Calculated properties

formula & symmetry & case & functional & remark & ΔE$_{sub}$ [eV] \\
\hline
Hf$_{2}$Ta$_{3}$C$_{5}$ (hafnium tantalum carbide) & C2/m & substitutional P impurity at the C site (P$_\text{C}$) (next to 6 Hf), on 1 of 15 sublattice sites & PET-MAD-S 1.6 (machine-learned potential) & - & 0.9 \\
K$_{2}$MnV$_{2}$O$_{7}$ (potassium manganese vanadium oxide) & P-42$_{1}$m & substitutional Ti impurity at the vanadium site (Ti$_\text{V}$), on 1 of 4 sublattice sites & PBEsol & - & -0.8 \\
WRuO$_{4}$ (tungsten ruthenium oxide) & Cmmm & substitutional N impurity at the O site (N$_\text{O}$) (next to 2 Ru and 1 W), in-plane biaxial strain of -2%, (010)-oriented ({110} in the tetragonal setting), 1 of 16 sites doped & PBE & - & 2.4 \\
B$_{2}$NP & Cm & substitutional C impurity at the N site (C$_\text{N}$) (site 2 of 3), on 1 of 6 sublattice sites & PBE & - & 1.1 \\
Li$_{2}$TaNbO$_{6}$ (lithium tantalum niobium oxide) & R3 & substitutional Mn impurity at the Li site (Mn$_\text{Li}$) (site 1 of 2), on 1 of 8 sublattice sites & SCAN & doubtful: it includes the strain energy of another functional's geometry & 2.6 \\
ordered Cd$_{0.2}$Hg$_{0.8}$Te & Cm & substitutional S impurity at the Te site (S$_\text{Te}$) (site 4 of 5), on 1 of 15 sublattice sites & PET-OMAD-S (machine-learned potential) & - & 0.0 \\
GaAlO3 & R-3 & Si substituting for Al, 1 in 8 & PBE & - & 3.3 \\
MgCu4Sn & F-43m & Ga substituting for Mg, 1 in 4 & r2SCAN & - & 1.0 \\
ordered AlSb$_{0.5}$As$_{0.5}$ & P-4m2 & substitutional Se impurity at the As site (Se$_\text{As}$), on 1 of 8 sublattice sites & SevenNet-l3i5 (machine-learned potential) & - & 0.0 \\
ordered CsI$_{0.5}$Br$_{0.5}$ & I4/mmm & substitutional S impurity at the Br site (S$_\text{Br}$), -0.8% (001) epitaxial strain, dopant fraction 1/8 & PBEsol & - & 3.2 \\
Hf$_{2}$Ta$_{2}$NbC$_{5}$ (hafnium tantalum niobium carbide) & Cm & substitutional Sc impurity at the Ta site (Sc$_\text{Ta}$) (site 2 of 2), on 1 of 6 sublattice sites & r2SCAN & - & -0.8 \\
ThOs$_{2}$Si$_{2}$ (thorium osmium silicide) & I4/mmm & substitutional Au impurity at the Os site (Au$_\text{Os}$), on 1 of 10 sublattice sites & r²SCAN+rVV10 & - & 0.8 \\